{"formula": "isolated neutral Sb–Pb diatomic system", "case": "lowest-energy electronic solution found, interaction potential in units of the bare nucleus–nucleus Coulomb energy", "xc": "scalar-relativistic r²SCAN", "remark": "not checked against measurements; lacks spin-orbit coupling, which matters here", "screening function Φ(R = 1.2 Å)": 0.00300, "screening function Φ(R = 1.3 Å)": 0.00211, "screening function Φ(R = 1.4 Å)": 0.00148, "screening function Φ(R = 1.5 Å)": 0.00104, "screening function Φ(R = 1.6 Å)": 0.000717, "screening function Φ(R = 1.8 Å)": 0.000315}
{"formula": "isolated neutral Ne–Ta diatomic system", "case": "lowest-energy electronic solution found, interaction potential in units of the bare nucleus–nucleus Coulomb energy", "xc": "scalar-relativistic r²SCAN", "remark": "not checked against measurements", "screening function Φ(R = 0.6 Å)": 0.0330, "screening function Φ(R = 0.7 Å)": 0.0217}
{"formula": "isolated neutral K–Zn diatomic system", "case": "lowest-energy electronic solution found, interaction potential in units of the bare nucleus–nucleus Coulomb energy", "xc": "scalar-relativistic r²SCAN", "remark": "not checked against measurements", "screening function Φ(R = 3 Å)": 2.21e-05, "screening function Φ(R = 3.25 Å)": -2.82e-05}
{"formula": "isolated neutral As–Ru diatomic system", "case": "lowest-energy electronic solution found, interaction potential in units of the bare nucleus–nucleus Coulomb energy", "xc": "scalar-relativistic r²SCAN", "remark": "not checked against measurements", "screening function Φ(R = 0.7 Å)": 0.0223, "screening function Φ(R = 0.8 Å)": 0.0156, "screening function Φ(R = 0.9 Å)": 0.0111, "screening function Φ(R = 1 Å)": 0.00778, "screening function Φ(R = 1.1 Å)": 0.00536, "screening function Φ(R = 1.2 Å)": 0.00359}
{"formula": "an isolated pair of neutral Rb and I atoms", "case": "lowest electronic state found, the interaction energy over the bare nuclei's repulsion", "xc": "scalar-relativistic r²SCAN", "remark": "not checked against measurements", "screening function Φ(R = 0.7 Å)": 0.0246, "screening function Φ(R = 0.8 Å)": 0.0171, "screening function Φ(R = 0.9 Å)": 0.0122, "screening function Φ(R = 1 Å)": 0.00904, "screening function Φ(R = 1.1 Å)": 0.00684, "screening function Φ(R = 1.2 Å)": 0.00523}
{"formula": "isolated neutral Be–Cl diatomic system", "case": "lowest-energy electronic solution found, interaction potential in units of the bare nucleus–nucleus Coulomb energy", "xc": "scalar-relativistic r²SCAN", "remark": "not checked against measurements", "screening function Φ(R = 0.3 Å)": 0.236, "screening function Φ(R = 0.35 Å)": 0.193, "screening function Φ(R = 0.4 Å)": 0.158, "screening function Φ(R = 0.45 Å)": 0.131, "screening function Φ(R = 0.5 Å)": 0.109, "screening function Φ(R = 0.6 Å)": 0.0791}
{"formula": "isolated neutral Tc–Ru diatomic system", "case": "lowest-energy electronic solution found, interaction potential in units of the bare nucleus–nucleus Coulomb energy", "xc": "scalar-relativistic r²SCAN", "remark": "not checked against measurements", "screening function Φ(R = 0.3 Å)": 0.123, "screening function Φ(R = 0.35 Å)": 0.0980, "screening function Φ(R = 0.4 Å)": 0.0780, "screening function Φ(R = 0.45 Å)": 0.0618, "screening function Φ(R = 0.5 Å)": 0.0500, "screening function Φ(R = 0.6 Å)": 0.0341}
{"formula": "isolated neutral Cr–Hf diatomic system", "case": "lowest-energy electronic solution found, interaction potential in units of the bare nucleus–nucleus Coulomb energy", "xc": "scalar-relativistic r²SCAN", "remark": "not checked against measurements", "screening function Φ(R = 0.3 Å)": 0.115, "screening function Φ(R = 0.35 Å)": 0.0895, "screening function Φ(R = 0.4 Å)": 0.0694, "screening function Φ(R = 0.45 Å)": 0.0541, "screening function Φ(R = 0.5 Å)": 0.0428, "screening function Φ(R = 0.6 Å)": 0.0277}
{"formula": "an isolated pair of neutral Li and Rh atoms", "case": "lowest electronic state found, the interaction energy over the bare nuclei's repulsion", "xc": "scalar-relativistic r²SCAN", "remark": "not checked against measurements", "screening function Φ(R = 0.35 Å)": 0.145, "screening function Φ(R = 0.4 Å)": 0.116, "screening function Φ(R = 0.45 Å)": 0.0937, "screening function Φ(R = 0.5 Å)": 0.0760, "screening function Φ(R = 0.6 Å)": 0.0513, "screening function Φ(R = 0.7 Å)": 0.0354}
{"formula": "isolated neutral Na–S diatomic system", "case": "lowest-energy electronic solution found, interaction potential in units of the bare nucleus–nucleus Coulomb energy", "xc": "scalar-relativistic r²SCAN", "remark": "not checked against measurements", "screening function Φ(R = 0.9 Å)": 0.0223, "screening function Φ(R = 1 Å)": 0.0163, "screening function Φ(R = 1.1 Å)": 0.0123, "screening function Φ(R = 1.2 Å)": 0.00933, "screening function Φ(R = 1.3 Å)": 0.00706, "screening function Φ(R = 1.4 Å)": 0.00517}
{"formula": "isolated neutral Tc–Pb diatomic system", "case": "lowest-energy electronic solution found, interaction potential in units of the bare nucleus–nucleus Coulomb energy", "xc": "scalar-relativistic r²SCAN", "remark": "not checked against measurements; r2SCAN's free Tc atom has a configuration that isn't the lowest in CCSD(T); lacks spin-orbit coupling, which matters here", "screening function Φ(R = 1.8 Å)": 0.000325, "screening function Φ(R = 2 Å)": 7.76e-05, "screening function Φ(R = 2.2 Å)": -5.26e-05, "screening function Φ(R = 2.4 Å)": -0.000113}
{"formula": "isolated neutral Rh–La diatomic system", "case": "lowest-energy electronic solution found, interaction potential in units of the bare nucleus–nucleus Coulomb energy", "xc": "scalar-relativistic r²SCAN", "remark": "not checked against measurements", "screening function Φ(R = 0.8 Å)": 0.0145, "screening function Φ(R = 0.9 Å)": 0.0101, "screening function Φ(R = 1 Å)": 0.00686}